DFT results

Ge5Si3 (P3m1); GLLB-SC; calculated widest gap near the Fermi level 0.749 eV; calculated gap between filled and empty levels 0.749 eV
(010) SiGe surface (Amm2), 5.9 Å film, hydrogen-capped; HSE06; calculated band gap 2.10 eV [lab value: Si0.5Ge0.5 (alloy, amorphous): optical gap 1.43 eV (film, hydrogenated a-Si,Ge:H, about 50 at.% Ge, magnetron sputtered, Tauc plot)]
AlGa2Nb3N8 (Pm); rev-vdW-DF2; energy of formation -0.78 eV per atom
Hf3VSi4Ge4 (C222); SevenNet-0 (machine-learned potential); shear modulus (Hill average) 49.89 GPa; Young's modulus (Hill average) 133.8 GPa; highest zone-centre vibration of the computed cell 287.0 cm⁻¹; energy of mixing from VSiGe and HfSiGe in the F222 structure 16.38 meV/atom